When the complex formed by a tungsten dopant on a hafnium site and a missing oxygen atom in monoclinic HfO2 (charge +2, spin 1, on the O site with 3 Hf at a mean 2.08 Å, about C1 symmetry, nucleus: Hf with 7 O at 2.04 to 2.35 Å, 3.48 Å from the atom with the most spin) is calculated with HSE06 (remark: hardly checked against measurements for such a metal; the isotropic part lacks core polarization), the isotropic component of the ¹⁷⁷Hf hyperfine tensor is 12.2 MHz and the ¹⁷⁷Hf anisotropic hyperfine parameter b (A∥ = a + 2b) is 0.56 MHz.
When the complex formed by a scandium dopant on a hafnium site and hydrogen at an interstitial site in HfZrO4 (Pc, No. 7) (polar orthorhombic phase, Hf and Zr in alternate (001) planes, charge -1, spin 1/2, about C1 symmetry, nucleus: Hf with 7 O at 2.04 to 2.28 Å and 1 H at 2.42 Å, 3.36 Å from the atom with the most spin) is calculated with PBEsol on HSE06 geometries (remark: hardly checked against measurements for such a metal; this charge is never the stable one; the isotropic part lacks core polarization), the isotropic component of the ¹⁷⁷Hf hyperfine tensor is -6.20 MHz and the ¹⁷⁷Hf anisotropic hyperfine parameter b (A∥ = a + 2b) is 1.59 MHz.
We ran DD-PBE0 on HSE06 geometries on the complex formed by a fluorine dopant on an oxygen site and a hafnium dopant on an yttrium site in C-type Y2O3 (charge -1, spin 1/2, on the Y site with 6 O at a mean 2.28 Å, about C1 symmetry, nucleus: Hf with 5 O at 2.05 to 2.43 Å, part of the defect, 3.96 Å from the atom with the most spin) (remark: hardly checked against measurements for such a metal; the isotropic part lacks core polarization) and found that its isotropic component of the ¹⁷⁷Hf hyperfine tensor is 0.60 MHz and its ¹⁷⁷Hf anisotropic hyperfine parameter b (A∥ = a + 2b) is 0.18 MHz.